{"compound": "adsorption structure of C₂H₄ on dehydrated a-SiO₂ bearing 1.4 free OH nm⁻² and strained, surface-exposed silicon atoms", "system": "coverage 0.69 per nm², reacted: 1 of its C on 1 Si, 1 of its C on 1 O, inserted into a surface bond, and in the surface 1 Si-O bond opened", "method": "RPBE-D3//r2SCAN+rVV10", "remark": "the same calculation in r2SCAN+rVV10 missed its lab check; one small patch, and a learned potential made the glass; the surface is metastable, as it has a lower form; other products may be lower", "reaction energy for chemisorption from the gas, with reaction at the surface (negative = exothermic) [eV]": -1.52}
{"compound": "SiBr₄ on the bare p(2×2)-reconstructed Si(100) surface with buckled dimers", "system": "coverage 0.85 per nm², reacted: split into SiBr3 (on Si) and Br (on Si), 1 Br-Si bond opened", "method": "HSE06-D3//r2SCAN+rVV10", "remark": "the same calculation in r2SCAN+rVV10 missed its lab check; other products may be lower", "reaction energy for chemisorption from the gas, with reaction at the surface (negative = exothermic) [eV]": -3.23}